Formula; Space group; Functional; Result
Sn3Pb3Se5Te; #156; DFT-HSE06; theoretical min. direct gap 0.326 eV
BaRh3Sn2; #191; DFT-PBEsol; "average DOS within approximately ±0.2 eV of the Fermi level 0.378 states/eV per atom; G_Hill 62.82 GPa; Young's modulus E in the Hill approximation 160.1 GPa; elastic stiffness c11 174.4 GPa; elastic stiffness c12 52.26 GPa; elastic stiffness c13 101.8 GPa"